HSE06//r2SCAN+rVV10 gives the reaction HF(g) → HF(surface, split or whole) on rearranged form of bare β-Ga2O3(010), after adsorbing 10.2 HF per nm² (1.37 nm² cell) (remark: not checked against measurements; a rebuilt layer, which a real surface needn't reach) a mean reaction energy (from zero up to this coverage) of -1.45 eV and a mean reaction energy (from 7.3 per nm² up to this coverage) of -1.18 eV.

DD-r2SCAN gives the vacancy–hafnium complex (VO–HfIn) in indium gallium zinc oxide (space group P2/m) (with its cations ordered, on the In site with 6 O neighbours at a mean 2.19 Å and the O site with 1 Ga + 3 In neighbours at a mean 2.15 Å, net spin 1 μB at charge +2 and 0 μB at charge +1, in a metastable form at charge +1) (remark: one charge is never the lowest (negative U); the pair isn't bound at some charges; such values missed their lab check) a relaxation energy (charge +2, from the geometry of charge +1) of 1.16 eV, a Huang Rhys factor (charge +2, from the geometry of charge +1) of 51, an effective phonon energy (charge +2, along the +2/+1 configuration coordinate) of 19 meV, a relaxation energy (charge +1, from the geometry of charge +2) of 0.87 eV, a Huang Rhys factor (charge +1, from the geometry of charge +2) of 34 and an effective phonon energy (charge +1, along the +2/+1 configuration coordinate) of 20 meV.

HSE06 ΔSCF on r2SCAN+rVV10 geometries predicts that a surface O atom (bonded to 2 Zr, and to Si of the adsorbate; 0.1 Å above the adsorbate-free surface's top heavy atom) beside reacted SiH4 (split into SiH3 (on O) and H (on Zr)) on clean m-ZrO₂(1̄11) (coverage 0.75 per nm²) (remark: its lab check passed, but had no case like this; other products may be lower) has a core-level O 1s binding energy (from the vacuum level of the adsorbate-free surface, calibrated to one measured line) of 535.65 eV and a core-level O 1s binding-energy shift (relative to the substrate's own line) of 0.47 eV.

ωB97M-V/SMD//B3LYP-D4 predicts that the aqueous cleavage of the Si-Si bond of SiH2(SiH3)-SiH3 (a cluster model of silicon) by H2F3⁻ (3 further explicit waters, etchant at 1 mol/L, associative path) (remark: this method missed its lab check) has a gas-phase electronic part of the Gibbs energy barrier at 25 °C of 25.9 kJ/mol, a continuum solvation part of the Gibbs energy barrier at 25 °C of 28.9 kJ/mol, a zero-point part of the Gibbs energy barrier at 25 °C of -4.6 kJ/mol, a thermal enthalpy part of the Gibbs energy barrier at 25 °C of 1.3 kJ/mol and an entropic (-TΔS) part of the Gibbs energy barrier at 25 °C of 48.8 kJ/mol.

RPBE//r2SCAN+rVV10 gives the etch step (*O)2SiF(OH) + HF(g) + HF(g) → (*O)SiF2(OH) + *OH + HF(g) (HF breaking the Si-O back bond, with a second HF as the proton's relay) on amorphous SiO₂ surface bearing 4.1 OH per square nanometre (at a site where one Si atom starts bonded to F at 1.59, O at 1.59, O at 1.61, O at 1.63 Å, 1.45 nm² cell) (remark: r2SCAN+rVV10 missed its lab check on barriers; one patch of a glass that a learned potential made; one site of one small amorphous model; the reference surface relaxed to a lower form; the surface is metastable, as it has a lower form) an activation barrier (from the adsorbed state) of 1.05 eV, a transition-state energy (relative to the separated reactants) of 0.68 eV and a reverse barrier (from the adsorbed products) of 0.94 eV.

r2SCAN+rVV10 predicts that wurtzite GaN:Be (12.5% of cation sites) with compensating N vacancies (4.17% of N sites) (stress-free, one quasi-random Ga42Be6N46 cell) has an effective coordination number of Ga of 3.9, a mean bond length of Ga of 1.937 Å, an effective coordination number of Be of 3.2, a mean bond length of Be of 1.707 Å, an effective coordination number of N of 3.8 and a mean bond length of N of 1.898 Å.

r2SCAN+rVV10 gives wz-AlN:In,Gd with 16.7% In and 16.7% Gd as percentages of all cation sites (stress-free, one quasi-random Al32In8Gd8N48 cell) a density of 5.224 g/cm³, an effective polar phonon frequency (perpendicular to c) of 553 cm-1 and an effective polar phonon frequency (along c) of 498 cm-1.

PBEsol + harmonic transition-state theory on rescaled r2SCAN geometries and vibrations predicts that interstitial nitrogen (Nᵢ) diffusion in molybdenum (space group Im3̄m) (remark: the same calculation in r2SCAN missed its lab check on diffusivities) has a log10 of the diffusivity in m²/s (100 °C) of -18.6, a log10 of the diffusivity in m²/s (400 °C) of -13.4, a log10 of the diffusivity in m²/s (800 °C) of -11.0, an activation energy of diffusion (Arrhenius slope at 400 °C) of 0.87 eV and a log10 of the diffusion prefactor D0 in m²/s (400 °C) of -6.9.

optB88-vdW//r2SCAN+rVV10 predicts that the reaction MoCl5 → MoCl5* (between the inhibitors) at a full inhibitor layer of aniline (bound by aniline + OH* → C6H6N* + H2O; 3.6 per nm²) on wurtzite CoO(0001) with 5.7 bridging OH per nm² (a model of native cobalt oxide) (1.40 nm² cell) (remark: not checked against measurements; this method nearly closes the oxide's gap) has a reaction energy (from the separated reactants to the adsorbed products) of -2.73 eV.

scalar-relativistic CCSD(T) predicts that an isolated neutral Ag–Hf atom pair (lowest electronic state found, spin-unrestricted) (remark: unlike r2SCAN's) has a net number of unpaired spins (1.8 Å apart) of 1, a net number of unpaired spins (2 Å apart) of 1 and a net number of unpaired spins (2.2 Å apart) of 1.

HSE06 (partly with r2SCAN force constants) + T-matrix and Boltzmann transport gives silicon at an interstitial site (Siᵢ) in gallium monoarsenide (charge +2, no free-carrier scattering, 1e20 defects/cm³) (remark: the same calculation in r2SCAN missed its lab check on dopants that give free carriers; the defect's scattering is probably a little low; from a small supercell, whose images affect the defect strongly) a lattice thermal conductivity at 300 K (with only the defect's force-constant change, as if it had no mass) of 30.4 W/(m K).

r²SCAN gives an O atom (bonded to 1 In, 1 Ga and 2 Zn; 3.20 Å from the defect) at an O vacancy (charge 0; the missing O was bonded to 1 In, 1 Ga and 1 Zn; nearest metals Ga at 1.5 Å, In at 1.7 Å, Zn at 2.3 Å, In at 3.2 Å and Zn at 3.4 Å) in amorphous mixed oxide of indium, gallium and zinc in the atomic proportions 4:2:3 (remark: such values missed their lab check; a learned potential made the glass) a quadrupole coupling C_Q of ¹⁷O of 2.25 MHz and a field-gradient asymmetry η of 0.52.

r2SCAN+rVV10 gives Zr-doped BaTiO₃ perovskite (7 Zr replacing Ti per 8 f.u.) (one quasi-random cell, stress-free, space group P1) (remark: not checked against measurements; its symmetry isn't settled) a mean bond length of Ba of 2.947 Å, a shortest bond of Ba of 2.894 Å, an effective coordination number of Ba of 12.0, a largest displacement of Ba from its ideal site of 0.06 Å, a mean bond length of Zr of 2.093 Å and a shortest bond of Zr of 2.074 Å.

r²SCAN predicts that the hydrogen–fluorine complex (Hᵢ–F_O) in monoclinic hafnium(IV) oxide (space group P2₁/c) (on the O site with 4 Hf neighbours at a mean 2.20 Å, net spin 1 μB at charge -1 and 0 μB at charge -2, in a metastable form at charge -1) (remark: it has rearranged away from the named sites; one charge is never the lowest (negative U); from an extrapolated curve; such values missed their lab check) has a relaxation energy (charge -2, from the geometry of charge -1) of 0.70 eV and a Huang Rhys factor (charge -2, from the geometry of charge -1) of 20.

PBEsol + dilute-defect thermodynamics with r2SCAN vibrations predicts that Li on Al's site in Al3Li (space group Pm-3m) (remark: not checked against measurements) has a log10 of the equilibrium concentration per lattice site at 400 °C (stoichiometric crystal) of -2.1, a log10 of the equilibrium concentration per lattice site at 400 °C (0.2 at.% excess Al) of -2.1 and a log10 of the equilibrium concentration per lattice site at 400 °C (0.2 at.% excess Li) of -2.0.

scalar-relativistic LDA gives an isolated neutral Na–Cu atom pair (lowest electronic state found, head-on collision, by centre-of-mass energy) (remark: not checked against measurements) a distance of closest approach (at 1 eV) of 1.648 Å, a distance of closest approach (at 3 eV) of 1.521 Å, a distance of closest approach (at 10 eV) of 1.306 Å, a distance of closest approach (at 30 eV) of 1.089 Å, a distance of closest approach (at 100 eV) of 0.855 Å and a distance of closest approach (at 300 eV) of 0.632 Å.

r2SCAN+rVV10 predicts that a shorted capacitor of wurtzite Al0.67Sc0.33N (0001) between N-ended TiN(111) electrodes (8 cation planes thick, ordered alloy with zigzag chains of the rarer cation, rock-salt TiN strained to fit the film, abrupt single-domain model) (remark: not checked against measurements) has a mean out-of-plane polar cation-anion offset in the bulk of 0.50 Å.

rev-vdW-DF2 gives a parallel-aligned WSe₂ bilayer undergoing in-plane interlayer translation from AbA BcB to AbA CaC registry (sites lettered from the bottom, anions in capitals) (remark: not checked against measurements) a lattice constant (fixed at the lone layer's) of 3.299 Å, a change in the electrostatic potential step (vacuum above minus below) of 106.6 mV, a switchable 2D polarization (half the magnitude of the change in the vertical dipole per area) of 0.472 pC/m, a 2D elastic constant C11 of one layer of 124.9 N/m and a 2D elastic constant C12 of one layer of 22.6 N/m.

rev-vdW-DF2 predicts that CH₃CH₂CH₃ on Co/Si-terminated CoSi(100) (remark: this method missed its lab check on binding energies) has a harmonic free energy of adsorption at 10 Pa (200 °C) of 0.59 eV, a harmonic free energy of adsorption at 10 Pa (300 °C) of 0.81 eV and a harmonic free energy of adsorption at 10 Pa (400 °C) of 1.02 eV.

rev-vdW-DF2 gives an adlayer of SiCl on Ni(111) (0.85 nm² cell) (remark: not checked against measurements; at best metastable in rev-vdW-DF2; a forced packing, past saturation) a mean formation energy per adsorbate (13.0 per nm², against SiH4(g), HCl(g) and H2(g)) of -1.02 eV.

transition-state theory on r2SCAN+rVV10 gives the reaction Si-O + HCl → Si-Cl + H-O of one molecule with one Si-O bond in amorphous Si₃₆O₇₅H₆ cell representing SiO₂ with one OH per six silicon atoms (at one 1.59 Å bond picked as typical, with the attacked Si bonded to 4 O, and the leaving O to 2 Si at an angle of 172° to the bond) (remark: not checked against measurements; the glass is a bond-switching model; may be several orders of magnitude too high; the attacked bond doesn't fully break; no tunnelling or back reaction) a log10 of the rate constant in s⁻¹ (once the molecule is beside the bond, 25 °C) of -13.0 and a log10 of the rate per bond in s⁻¹ (in equilibrium with the gas at 1 bar, 25 °C) of -22.9.

r²SCAN predicts that an In atom (bonded to 6 O; 3.96 Å from the defect) at an O vacancy (charge 0; the missing O was bonded to 2 In and 1 Zn; nearest metals In at 1.7 Å, Zn at 2.0 Å, In at 2.2 Å, In at 3.1 Å and Zn at 3.8 Å) in amorphous indium zinc oxide with an atomic In:Zn ratio of 1:1 (remark: such values missed their lab check, which had only other elements; a learned potential made the glass) has a quadrupole coupling C_Q of ¹¹⁵In of 41 MHz and a field-gradient asymmetry η of 0.55.

r²SCAN gives C on As's site next to interstitial H in zinc-blende AlAs (space group F-43m) (in its lowest form at each charge) (remark: not checked against measurements) a lowest principal value of the elastic dipole (positive if it expands the crystal) (charge 0) of -8.9 eV, a middle principal value of the elastic dipole (positive if it expands the crystal) (charge 0) of -8.9 eV and a highest principal value of the elastic dipole (positive if it expands the crystal) (charge 0) of -1.7 eV.

r²SCAN predicts that iridium(IV) oxide (space group P4₂/mnm) has a mean Bader charge of Ir of 1.86 e and a mean Bader charge of O of -0.93 e.

collision-limit rate theory on PBE0-D3(BJ)//ωB97X-D3(BJ) gives the vapor-phase conversion of SiH₂I₂ and CH₃ into SiH₂I and CH₃I by an abstraction mechanism (remark: no saddle was found, and the real rate may be far lower; a second search found a slower path, over a saddle) a log10 of an upper bound on the rate constant in cm³ molecule⁻¹ s⁻¹ (100 °C, high-pressure limit) of -17.6, a log10 of an upper bound on the rate constant in cm³ molecule⁻¹ s⁻¹ (200 °C, high-pressure limit) of -15.7, a log10 of an upper bound on the rate constant in cm³ molecule⁻¹ s⁻¹ (300 °C, high-pressure limit) of -14.5 and a log10 of an upper bound on the rate constant in cm³ molecule⁻¹ s⁻¹ (400 °C, high-pressure limit) of -13.6.

ωB97M-V//PBE0-D3(BJ) predicts that gaseous Ru(mmp)3 (mmp: 1-methoxy-2-methyl-2-propoxo) has a ground-state spin multiplicity of 2.

PBEsol + dilute-defect thermodynamics gives Ru₂Si (space group Pnma) (0.2 at.% excess Si) (remark: the same calculation in r2SCAN missed its lab check on diffusion in compounds) an effective activation energy at 300 °C of diffusion by the Ru vacancy, formation plus migration (along a) of 3.26 eV and an effective activation energy at 300 °C of diffusion by the Si vacancy, formation plus migration (along a) of 5.92 eV.

r2SCAN+rVV10 gives pseudomorphic Cu on Ag(111) (remark: this method missed its lab check on wetting) an energy per atom to add monolayer 1 from the unstrained bulk metal (negative if it wets) of 0.58 eV, an energy per atom to add monolayer 2 from the unstrained bulk metal of 0.22 eV, an energy per atom to add monolayer 3 from the unstrained bulk metal of 0.23 eV, a change in surface energy from the first monolayer, against the bulk metal of 1.29 J/m², a binding energy per atom of the first monolayer against free atoms (positive if bound) of 3.56 eV and an energy per atom to bury the first monolayer under the substrate's top layer of -0.26 eV.

r2SCAN+rVV10 gives a substrate-free brookite-type TiO₂ film ((001) orientation, 6 cation layers) (indexed on a 9.2 × 5.4 × 5.1 Å cell, at +2% biaxial strain, bare) (remark: not checked against measurements) a mean cation Bader charge in cation layer 1 (counted from the surface, mean of both faces) of 2.25 e, a mean cation Bader charge in cation layer 2 (counted from the surface, mean of both faces) of 2.33 e and a mean cation Bader charge in cation layer 3 (counted from the surface, mean of both faces) of 2.34 e.

scalar-relativistic r2SCAN predicts that an isolated neutral F–Tc atom pair (lowest electronic state found, classical scattering by the repulsive part of the potential, by centre-of-mass energy) (remark: not checked against measurements) has a momentum-transfer cross section (at 100 eV) of 2.67 Å², a momentum-transfer cross section (at 300 eV) of 1.63 Å², a momentum-transfer cross section (at 1000 eV) of 0.855 Å² and a momentum-transfer cross section (at 3000 eV) of 0.393 Å².

PBE0-D3(BJ) predicts that the gas-phase reaction Mo(NMe2)4 → Mo(NMe2)3 + NMe2 has a Mo-N distance to the leaving ligand in the reactant of 1.934 Å, a total Wiberg-Mayer bond order to the leaving ligand of 0.99, a relaxed force constant of the bond that breaks of 339 N/m, a Bader charge on the leaving ligand in the reactant of -0.47 e and an electronic dissociation energy to unrelaxed fragments of 368 kJ/mol.

r2SCAN+rVV10 predicts that the noncentrosymmetric orthorhombic Pca2₁ polymorph of Hf₀.₅Zr₀.₅O₂ (clamped to the polar phase's (111) plane at -1% biaxial strain, in its own lowest orientation, one quasi-random Hf16Zr16O64 cell) (remark: not checked against measurements) has an energy relative to the polar Pca21 film of 0.0 meV per formula unit.